DFT results

* L1₁-ordered PtCu(01-12): RPBE oxygen adsorption energy calculated with the RPBE functional 1.252 eV, OOH adsorption energy using the revised PBE functional of Hammer, Hansen and Nørskov 3.88 eV, O adsorption energy minus OOH adsorption energy (RPBE) -2.63 eV